{"compound": "C₂₂H₂₄S₂", "space_group": "P1̄", "method": "r²SCAN+rVV10 shifted to the HSE06 gap", "n_∞": 1.88, "high-frequency dielectric constant": 3.54, "refractive index at 589 nm": 1.98, "optical birefringence (λ → ∞)": 0.521, "optical anisotropy Δn (589 nm)": 0.668, "Abbe number V_d": 10}
{"compound": "CsAgCdCl₄", "space_group": "P2₁/m", "method": "r²SCAN+rVV10 shifted to the HSE06 gap", "n_∞": 1.76, "high-frequency dielectric constant": 3.08, "refractive index at 589 nm": 1.79, "optical birefringence (λ → ∞)": 0.039, "optical anisotropy Δn (589 nm)": 0.040, "Abbe number V_d": 37}
{"compound": "Ti2VO5(OH)", "space_group": "P21/c", "method": "r²SCAN+U shifted to the HSE06 gap", "n_∞": 2.28, "high-frequency dielectric constant": 5.19, "refractive index at 589 nm": 2.41, "optical birefringence (λ → ∞)": 0.149, "optical anisotropy Δn (589 nm)": 0.162, "lowest photon energy with direct absorption coefficient α_dir ≥ 1 μm⁻¹ [eV]": 2.66}
{"compound": "K2CeMnO4", "space_group": "P2/m", "method": "r²SCAN+U shifted to the HSE06 gap", "n_∞": 1.91, "high-frequency dielectric constant": 3.64, "refractive index at 589 nm": 1.96, "optical birefringence (λ → ∞)": 0.183, "optical anisotropy Δn (589 nm)": 0.223, "Abbe number V_d": 18}
{"compound": "Cs₃TaTe₄", "space_group": "I4̄3m", "method": "r²SCAN+rVV10 shifted to the HSE06 gap", "n_∞": 2.25, "high-frequency dielectric constant": 5.06, "refractive index at 589 nm": 2.61, "lowest photon energy with direct absorption coefficient α_dir ≥ 1 μm⁻¹ [eV]": 2.22, "calculated blueshift of the absorption onset from the bandgap [eV]": 0.00, "lowest photon energy with direct absorption coefficient α_dir ≥ 10 μm⁻¹ [eV]": 2.61}
{"compound": "Cs2NbI5Br", "space_group": "I4mm", "method": "r²SCAN+rVV10 shifted to the HSE06 gap", "n_∞": 2.16, "high-frequency dielectric constant": 4.66, "refractive index at 589 nm": 2.48, "optical birefringence (λ → ∞)": 0.093, "optical anisotropy Δn (589 nm)": 0.379, "lowest photon energy with direct absorption coefficient α_dir ≥ 1 μm⁻¹ [eV]": 2.08}
{"compound": "Cs2AgCl7", "space_group": "I4/mmm", "method": "r²SCAN+rVV10 shifted to the HSE06 gap", "n_∞": 2.34, "high-frequency dielectric constant": 5.48, "refractive index at 589 nm": 3.11, "optical birefringence (λ → ∞)": 0.115, "optical anisotropy Δn (589 nm)": 1.000, "lowest photon energy with direct absorption coefficient α_dir ≥ 1 μm⁻¹ [eV]": 1.76}
{"compound": "CuGaMo₂O₈", "space_group": "C2/c", "method": "r²SCAN shifted to the HSE06 gap", "n_∞": 3.06, "high-frequency dielectric constant": 9.35, "refractive index at 589 nm": 3.48, "optical birefringence (λ → ∞)": 0.443, "optical anisotropy Δn (589 nm)": 0.966, "lowest photon energy with direct absorption coefficient α_dir ≥ 1 μm⁻¹ [eV]": 1.45}